Simulation summary

RPBE predicts that V2AlC (space group P63/mmc) (MAX-phase structure, in shear on (0001) along [2-1-10], other stresses relaxed) (remark: the same calculation in r2SCAN missed its lab check) has a τ_ideal (true shear stress, first peak) of 13.8 GPa.
r2SCAN meta-GGA gives CoSi (space group P213) (B20 structure, in shear on (001) along [110], other stresses relaxed) (remark: this method missed its lab check; the crystal gives way abruptly) a τ_ideal (true shear stress, first peak) of 23.4 GPa.
DFT (PBEsol) predicts that InN (indium(III) nitride) (space group P63mc, #186) (wurtzite-type, sheared along [-12-10] on (10-10) with the remaining stresses relaxed to zero) (remark: the same calculation in r2SCAN missed its lab check) has a τ_ideal (true shear stress, first peak) of 8.75 GPa.
RPBE predicts that Fe (iron) (space group Im-3m, #229) ((110)[001] shear loading, all other σij = 0) (remark: the same calculation in PBEsol missed its lab check; functionals differ widely for this metal; in PBEsol an instability sets in before the peak) has a τ_ideal (true shear stress, first peak) of 15.6 GPa.